* silicon (Si) (Fd3̄m), magnesium on the silicon site at the undissociated 60° dislocation, Burgers vector 1/2⟨110⟩, line along ⟨110⟩, glide plane (111), core structure: glide set, with a 5/7 ring and its core atoms paired along the line, one defect per 15.4 Å of line: r2SCAN shortest bond length of Mg at the dislocation core in the 0 charge state 2.54 Å, net atomic charge of Mg at the dislocation core from Löwdin population analysis, charge state 0 1.44 e, distance r from the core center, most stable site, charge state 0 1.9 Å, Voronoi excess volume, before segregation, of its most favourable core site at charge 0 -0.3 %